Computed values

formula & system & functional & remark & ¹⁷O isotropic hfcc [MHz] & smallest-magnitude ¹⁷O A-tensor principal component [MHz] & intermediate-magnitude principal value of the ¹⁷O hyperfine tensor [MHz] & principal value of A(¹⁷O) with the largest magnitude [MHz] \\
\hline
amorphous InGaZnO4 of low density (4.75 g/cm³) & O atom (neighbours Ga at 1.91 Å (which has 3 O), Zn at 2.09 Å (3 O), In at 2.17 Å (5 O), In at 2.44 Å (6 O); 2.62 Å from the defect) at an O vacancy holding one H (charge 0; as H on metal; the missing O was bonded to 2 Ga and 1 Zn; nearest metals Zn at 1.7 Å, Ga at 1.7 Å, Ga at 2.7 Å, Ga at 3.6 Å and In at 3.8 Å) & HSE06 on r2SCAN geometries & not checked against measurements; a learned potential made the glass; it may ionize in a larger cell; this form is never the stable one in HSE06 & -95.0 & -83.0 & -83.0 & -120 \\